{"formula": "LaGaOS2", "sg": "Pbcm", "case": "vacancy on the Ga sublattice (VGa)", "xc": "HSE", "ε(-1/+1) − E_v [eV]": 0.70, "E_c − ε(-1/+1) [eV]": 2.34, "ε(-3/-1) − E_v [eV]": 1.45, "E_c − ε(-3/-1) [eV]": 1.59}
{"formula": "Ca8AsP3I4", "sg": "R-3m", "case": "As-on-P antisite defect (AsP)", "xc": "DD-RSH-CAM", "ε(0/+1) − E_v [eV]": 0.22, "E_c − ε(0/+1) [eV]": 2.53}
{"formula": "Ba3Al(BO3)3", "sg": "R-3", "case": "vacancy on the O sublattice (VO), 18f (0.04, 0.14, 0.38)", "xc": "r2SCAN with HSE06 band edges", "ε(0/+2) − E_v [eV]": 3.91, "E_c − ε(0/+2) [eV]": 2.43, "ε(-1/0) − E_v [eV]": 5.63, "E_c − ε(-1/0) [eV]": 0.71, "ε(-2/-1) − E_v [eV]": 6.14, "E_c − ε(-2/-1) [eV]": 0.20}
{"formula": "pyrochlore Lu2Sn2O7", "case": "vacancy on the O sublattice (VO), 48f (0.41, 0.12, 0.12)", "xc": "r2SCAN with HSE06 band edges", "remark": "further charges may be stable", "ε(0/+2) − E_v [eV]": 2.44, "E_c − ε(0/+2) [eV]": 1.98}
{"formula": "LaSe2", "sg": "P21/c", "case": "P on Se's site, site 4e at 0.5 0.68 0.38", "xc": "HSE", "ε(-1/0) − E_v [eV]": 0.00, "E_c − ε(-1/0) [eV]": 0.68}
{"formula": "calcite-type InBO3", "sg": "R-3c", "case": "C on O's site", "xc": "HSE", "remark": "further charges may be stable", "ε(+2/+4) − E_v [eV]": 1.30, "E_c − ε(+2/+4) [eV]": 3.40, "ε(+1/+2) − E_v [eV]": 2.32, "E_c − ε(+1/+2) [eV]": 2.38, "ε(0/+1) − E_v [eV]": 2.68, "E_c − ε(0/+1) [eV]": 2.02}
{"formula": "orthorhombic Ca3AsN", "case": "C dopant on an As site (CAs)", "xc": "r2SCAN with HSE06 band edges", "ε(0/+1) − E_v [eV]": 0.11, "E_c − ε(0/+1) [eV]": 1.59, "ε(-1/0) − E_v [eV]": 0.57, "E_c − ε(-1/0) [eV]": 1.13}
{"formula": "monoclinic HfO2", "sg": "P21/c", "case": "Si dopant on a Hf site next to Cu at an interstitial site (Si_Hf–Cu_i)", "xc": "HSE", "ε(-1/0) − E_v [eV]": 4.45, "E_c − ε(-1/0) [eV]": 1.23}
{"formula": "α-NaFeO2-type SrHfN2", "sg": "R-3m", "case": "vacancy on the Sr sublattice (VSr)", "xc": "r2SCAN with HSE06 band edges", "ε(-2/+4) − E_v [eV]": 0.31, "E_c − ε(-2/+4) [eV]": 0.88}
{"formula": "β-Ga2O3", "sg": "C2/m", "case": "Be on Ga's site next to Sn on Ga's site", "xc": "PBE0", "ε(0/+1) − E_v [eV]": 1.21}
{"formula": "CdBeSe2", "sg": "Pna21", "case": "Se vacancy, site 4a at 0.11 0.15 0.6", "xc": "DD-RSH-CAM", "ε(0/+2) − E_v [eV]": 1.66, "E_c − ε(0/+2) [eV]": 1.64}
{"formula": "BaIn2Se4", "sg": "Fddd", "case": "In self-interstitial (In_i)", "xc": "HSE", "ε(+1/+3) − E_v [eV]": 0.41, "E_c − ε(+1/+3) [eV]": 2.26}
{"formula": "Ag4SiO4", "sg": "P42/n", "case": "N dopant on an O site (NO)", "xc": "r2SCAN with HSE06 band edges", "remark": "further charges may be stable", "ε(-1/0) − E_v [eV]": 1.29, "E_c − ε(-1/0) [eV]": 0.56}
{"formula": "Ca2ZnN2", "sg": "I4/mmm", "case": "Li dopant on a Zn site (LiZn)", "xc": "DD-RSH-CAM", "ε(-1/0) − E_v [eV]": 0.55, "E_c − ε(-1/0) [eV]": 1.55}
{"formula": "CuAu-ordered CuInS2", "sg": "P-4m2", "case": "Cu self-interstitial (Cu_i)", "xc": "HSE", "ε(0/+1) − E_v [eV]": 1.18, "E_c − ε(0/+1) [eV]": 0.01}
{"formula": "orthorhombic ZnGeN2", "sg": "Pna21", "case": "Cr dopant on a Zn site (CrZn)", "xc": "HSE", "ε(+1/+2) − E_v [eV]": 0.86, "E_c − ε(+1/+2) [eV]": 2.39, "ε(0/+1) − E_v [eV]": 2.10, "E_c − ε(0/+1) [eV]": 1.15}